K₃ClI₂ (P3̄m1, no. 164), substitutional S on the I site (SI), 1/8 substitution | PET-OMat-S (machine-learned potential) | energy of substitution 2.21 eV
ordered Ga₀.₇₅Al₀.₂₅P (P4̄m2, no. 115), substitutional Sb on the P site (SbP) (next to 4 Ga), 1/16 substitution | BLYP (remark: doubtful: it includes the strain energy of another functional's geometry) | energy of substitution 1.01 eV
Zr₂HCl (P4̄m2, no. 115), substitutional Ti on the Zr site (TiZr), 1/16 substitution | DFT (PBE) | energy of substitution 0.35 eV
SnGe₃Si₂N₈ (Pm, no. 6), substitutional Bi on the Ge site (BiGe) (site 1 of 3), 1/6 substitution | DFT (PBE) | energy of substitution 4.15 eV
ordered SnS₁.₇₅Se₀.₂₅ (P3m1, no. 156), substitutional As on the S site (AsS) (site 7 of 7), 1/21 substitution | PBE+D3(BJ) | energy of substitution 1.98 eV
Bi2Sb2S3Te3, Ge substituting for Sb (site 1 of 2) in a sheet, 1 in 4 | PW91 (remark: doubtful: it includes the strain energy of another functional's geometry) | energy of substitution 0.61 eV
W₂Mo₂SeTe₇ (Pm, no. 6), substitutional Sb on the Te site (SbTe) (site 5 of 7), 1/14 substitution | r²SCAN+D3(BJ) | energy of substitution 0.90 eV
cubic Laves phase CaPt₂, substitutional In on the Pt site (InPt), 1/16 substitution | PET-OMAD-S (machine-learned potential) | energy of substitution 0.36 eV
W3MoO12 (P4), Ta substituting for W (site 1 of 3), 1 in 6 | DFT (PBE) (remark: doubtful) | energy of substitution -0.43 eV
Hf₂TiNbN₄ (P2/m, no. 10), substitutional Ta on the Hf site (TaHf) (site 2 of 2), 1/8 substitution | PET-OMat-S (machine-learned potential) | energy of substitution 1.78 eV
Rb₂MoAgCl₆ (Fm3̄m, no. 225), substitutional S on the Cl site (SCl), 1/18 substitution | PET-OMat-S+D3(BJ) (machine-learned potential) | energy of substitution 1.52 eV
ThAu₂Al₂ (Cmme, no. 67), substitutional Ag on the Au site (AgAu) (5-fold site), 1/12 substitution | r2SCAN meta-GGA | energy of substitution 1.33 eV
ordered Si₀.₅Sn₀.₅ (R3m, no. 160), substitutional Bi on the Sn site (BiSn) (next to 4 Sn), 1/16 substitution | DFT-LDA (remark: doubtful: it includes the strain energy of another functional's geometry) | energy of substitution 0.64 eV
InAlPSb (P1, no. 1), substitutional Si on the Al site (SiAl) (site 3 of 3), 1/6 substitution | optB88-vdW (remark: doubtful) | energy of substitution 1.81 eV
B20 CoGe (P213), Fe substituting for Co, 1 in 16 | PET-OMat-S (machine-learned potential) | energy of substitution 0.25 eV
ordered Sn₀.₁₂₅Si₀.₈₇₅ (P4̄3m, no. 215), substitutional Ga on the Si site (GaSi) (next to 4 Si), 1/28 substitution | revTPSS (remark: doubtful: it includes the strain energy of another functional's geometry) | energy of substitution 0.36 eV
ordered NiGe₀.₅Si₀.₅ (P2₁/m, no. 11), substitutional Zn on the Si site (ZnSi), 1/8 substitution | DFT (PBE) (remark: doubtful: it includes the strain energy of another functional's geometry) | energy of substitution 0.64 eV
ScGa₂AlN₄ (P4̄2m, no. 111), substitutional Co on the Al site (CoAl), 1/4 substitution | SevenNet-l3i5 (machine-learned potential) | energy of substitution 4.33 eV
SnPtSSe₃ (P3m1, no. 156), substitutional As on the Se site (AsSe) (site 1 of 3), 1/12 substitution | PET-MAD-S 1.6 (machine-learned potential) (remark: doubtful: it includes the strain energy of another functional's geometry) | energy of substitution 0.73 eV
TiO₂ (titanium dioxide) (P3₁21, no. 152), substitutional P on the O site (PO), 1/18 substitution | DFT-LDA (remark: doubtful: it includes the strain energy of another functional's geometry) | energy of substitution 6.36 eV
Al₃PAs₂ (I4̄m2, no. 119), substitutional Be on the Al site (BeAl) (next to 4 As), 1/15 substitution | r2SCAN meta-GGA | energy of substitution 1.65 eV
Zr₂AlN MAX phase, substitutional P on the N site (PN), 1/8 substitution | DFT (PBE) | energy of substitution 2.11 eV
alpha-silicon nitride (P31c, no. 159), substitutional C on the N site (CN) (site 2 of 4), 1/16 substitution | DFT (PBE) | energy of substitution 3.02 eV
Ga (Cmce), Sn substituting for Ga, 1 in 32 | PET-OMAD-S (machine-learned potential) | energy of substitution 0.25 eV
Ti6IrAu (Pm-3), Pd substituting for Au, 1 in 4 | DFT (PBEsol) | energy of substitution 0.13 eV
Ga₃Al₂P₃As₂ (Cm, no. 8), substitutional Sn on the Al site (SnAl) (next to 1 As and 3 P), 1/6 substitution | r2SCAN meta-GGA | energy of substitution 2.44 eV
HfTi₃C₂N₂ (Pm, no. 6), substitutional Nb on the Ti site (NbTi) (site 3 of 3), 1/12 substitution | PET-OMat-S (machine-learned potential) | energy of substitution 1.11 eV
Si9Ge3N16 (P1), O substituting for N (site 3 of 16), 1 in 16 | DFT-LDA | energy of substitution 0.79 eV
HfTiSbP (P6₃mc, no. 186), substitutional As on the P site (AsP), 1/8 substitution | MACE-MPA-0 (machine-learned potential) | energy of substitution 0.77 eV
Ga3AlO6 (R3), In substituting for Al, 1 in 4 | DFT (PBEsol) (remark: doubtful) | energy of substitution 4.37 eV
fluorite-type CoSi2 (Fm-3m), Zn substituting for Co, 1 in 8 | MACE-MPA-0 (machine-learned potential) | energy of substitution 3.22 eV
Na₃AuS₂ (R3̄c, no. 167), substitutional Mn on the Au site (MnAu), 1/4 substitution | PET-OMat-S (machine-learned potential) | energy of substitution 1.32 eV